First-principles data

## 4H-SiC in P63mc, Y on C's site, 4H polytype, quasi-cubic (k) C site, charge +2, 1 unpaired electron, Y relaxed off the site, no free-carrier scattering, 1e20 defects/cm³
r2SCAN + T-matrix and Boltzmann transport results
remark: this method missed its lab check on dopants that give free carriers; the defect's scattering is probably a little low; leaves out scattering by the defect's spin or reorientation
average inverse relaxation time for phonon-defect scattering at 2 THz (force-constant change ΔK only): 0.58 ns⁻¹
average inverse relaxation time for phonon-defect scattering at 3 THz (force-constant change ΔK only): 3.6 ns⁻¹
average inverse relaxation time for phonon-defect scattering at 4 THz (force-constant change ΔK only): 18 ns⁻¹
average inverse relaxation time for phonon-defect scattering at 6 THz (force-constant change ΔK only): 200 ns⁻¹
average inverse relaxation time for phonon-defect scattering at 8 THz (force-constant change ΔK only): 220 ns⁻¹
average inverse relaxation time for phonon-defect scattering at 12 THz (force-constant change ΔK only): 240 ns⁻¹

## gas-phase reaction Co(CO)2(NO)(PEt3) → Co(CO)(NO)(PEt3) + CO
ωB97M(2)//PBE0-D3(BJ) results
remark: this method missed its lab check; the functionals disagree widely; far from the other functionals
ΔH_diss(298 K) of the bond: 301.3 kJ/mol

## amorphous SiBCN with 8 at.% H (Si₂₈B₂₄N₅₄C₈H₁₀ model), one H2O molecule, at the bottleneck of one simulation cell, in a ring of 3 Si, 4 B, 1 C and 6 N atoms, centered 1.63 Å from the nearest atom of the unperturbed glass, shortest contact H–N 1.64 Å
rev-vdW-DF2 on r2SCAN+rVV10 geometries results
remark: not checked against measurements; the glass is a bond-switching model; for the intact gas, which may also react with the glass
activation energy for permeation, from the gas phase to the top of the easiest path through the glass: 0.99 eV
ETS − E_min for diffusion (TS: highest point of the easiest path through the glass, min: lowest-energy site): 1.63 eV

## GeS₂ in the amorphous state, reaction Ge-S + H2O → Ge-OH + H-S of one molecule with one Ge-S bond, one representative site, d(Ge–S) = 2.23 Å, ∠Ge–S–Ge = 109°, attacked Ge bound to 4 S, leaving S to 2 Ge
r2SCAN+rVV10 results
remark: barely checked against measurements; a learned potential made the glass; probably about 0.2 eV too low, to judge by coupled cluster on molecules
ΔE‡ (relative to the separated gas molecule and glass): 0.75 eV

## alpha-quartz SiO₂, Cuᵢ-B(Si) pair, charge -1, spin 1/2, about C2 symmetry, nucleus: Si with 4 O at 1.65 to 1.71 Å and 1 Cu at 2.34 Å, 2.34 Å from the atom with the most spin
DFT-HSE06 results
remark: this charge is never the stable one; the isotropic part lacks core polarization
²⁹Si principal hyperfine coupling constant (smallest in magnitude): -288 MHz
intermediate-magnitude principal value of the ²⁹Si hyperfine tensor: -294 MHz
silicon-29 hyperfine interaction along the principal axis of strongest coupling: -357 MHz

## Cl-covered W(110) (5.3 Cl atoms per nm² on the terrace), etch step *WCl5 + *Cl → WCl6(g) (the W is an adatom, and takes Cl from the terrace), 1.13 nm^2 surface supercell
rev-vdW-DF2//r2SCAN+rVV10 results
remark: not checked against measurements; a higher saddle may lie on the way
Ea from the initial state of the path: 2.78 eV
activation energy of the reverse reaction, measured from the adsorbed products: 0.06 eV
overall energy barrier, desorption included (largest energy rise from any state to any later state): 5.62 eV

## gas-phase reaction Sb(tBu)3 → Sb(tBu)2 + tBu
PBE0-D3(BJ) results
Sb-C bond length to the leaving ligand in the reactant: 2.224 Å
total Mayer-Wiberg bond order to the leaving ligand: 0.86
compliance-based force constant of the bond that breaks: 160 N/m
Bader charge of the leaving ligand in the reactant: -0.31 e
electronic dissociation energy to unrelaxed fragments: 240 kJ/mol

## wz-GaN:Mg,Zr with 4.17% Mg and 4.17% Zr as percentages of all cation sites, zero pressure, one Ga₄₄Mg₂Zr₂N₄₈ SQS
r2SCAN+rVV10 results
remark: not checked against measurements
static dielectric constant perpendicular to c at fixed strain: 9.81
ε∥(0) for E ∥ c at fixed strain: 11.12

## molybdenum silicide (MoSi₂) in I4/mmm, C11b-type structure, fully relaxed shear deformation in the (011)[100] system
DFT-r2SCAN results
lowest vibrational frequency of a small supercell strained 10.5% in shear (rigid translations removed, imaginary shown as negative): 4.63 THz
lowest vibrational frequency of a small supercell strained 14% in shear (rigid translations removed, imaginary shown as negative): 3.38 THz

## diffusion of the interstitial Cu along the Σ3 (112)[1-10] symmetric tilt grain boundary in rock-salt TiN
RPBE results
remark: not checked against measurements; a path might leave an antisite behind
Em along [111̄]: 4.99 eV
migration barrier along the easiest direction, referenced to bulk: 0.66 eV
migration barrier in the easiest direction minus the bulk's, plus the segregation energy: -5.10 eV

## Si(100)-(2×1) with H-Si-Si-H surface dimers (one H per dimer atom), reaction Si-H* + Ru(tmm)(CO)3 → Si-Ru(CO)3(tmm·H)* (Ru(tmm)(CO)3 = tricarbonyl(trimethylenemethane)ruthenium) at a full inhibitor layer of butylphosphonic acid (bound by BuPO3H2 + H* → PC4H10O3* + H2; 5.1 per nm²), less one molecule per cell,, simulation cell cross-section 1.18 nm²
optB88-vdW//r2SCAN+rVV10 results
remark: not checked against measurements; a surface atom is drawn up, over an unknown barrier; from a constrained structure, not a true saddle; other bonds change too
saddle-point energy relative to the isolated reactants: 4.91 eV
ETS − EIS, with the adsorbed state as initial state (IS): 5.70 eV
change in transition-state energy on inhibition, inhibited minus uninhibited, most favourable site on each surface: 3.83 eV

## the reaction SiCl2CH3* → CH3* + SiCl2* on Ni(111)
harmonic transition-state theory on rev-vdW-DF2 results
remark: this method missed its lab check on barriers
log10 k_fwd (s⁻¹) at 200 °C: 4.6
log10 k_fwd (s⁻¹) at 300 °C: 5.9
log10 k_fwd (s⁻¹) at 400 °C: 6.9
log10(k_rev/s⁻¹) at 300 °C, per site at unit coverages: 6.6

## amorphous In-Ga-Zn-O (In:Ga:Zn = 1:3:2), O atom (bonded to 2 Ga and 1 Zn at 1.83 to 2.00 Å), pristine structure from quench run 1
HSE06 on r2SCAN geometries results
remark: such values missed their lab check; a learned potential made the glass
C_Q(¹⁷O): -6.49 MHz

## Ru/o-Hf₀.₅Zr₀.₅O₂/Ru stack in short circuit ((111)-oriented Pca2_1 film, (0001)-oriented metal), 6 cation planes thick, ordered alloy, hcp Ru strained to fit the film, abrupt single-domain model, polarization counted from cubic fluorite, with W in place of all the outermost cations and 1 O added for each outermost cation at its top interface
LDA on r2SCAN+rVV10 geometries results
remark: not checked against measurements
Δ[(φn,top + φn,bottom)/2] between polarization states (up − down): -0.25 eV
energy per unit area for upward polarization relative to downward: -0.33 J/m²

## low-density a-InGaZnO₄ (ρ = 5.53 g/cm³), In atom (neighbours O at 2.06, 2.08, 2.12, 2.21, 2.34 and 2.44 Å; nearest metal Ga at 3.06 Å; 2.89 Å from the defect) at interstitial H (charge 0; as H on metal; nearest metals Zn at 1.8 Å, In at 2.4 Å, Zn at 2.5 Å, In at 2.9 Å and Ga at 3.2 Å)
DFT-r2SCAN results
remark: a learned potential made the glass; this method's Ga and In couplings were 30 to 70% too small in two measured radicals; the isotropic part lacks core polarization; this form is never the stable one in HSE06
A_iso(¹¹⁵In): -24.6 MHz
¹¹⁵In hyperfine coupling tensor principal component (smallest in magnitude): -23.9 MHz
principal hyperfine parameter Aii of ¹¹⁵In (second largest in magnitude): -24.2 MHz
¹¹⁵In HFCC (largest-magnitude principal component): -25.8 MHz

## O interstitial in an amorphous Ga-Zn mixed oxide (Ga:Zn = 1:5 by moles of metal), Fermi level at the CBM, chemical potential set by ½O₂, site forming a peroxide-type O–O dimer in the 0 charge state, with Zn neighbors at 1.93 and 2.08 Å from one atom and 1.94 and 1.98 Å from the other
DD-PBE0 results
remark: a learned potential made the glass; not checked against measurements, and a related check on crystals missed; one site in one model
formation energy at charge 0: 0.83 eV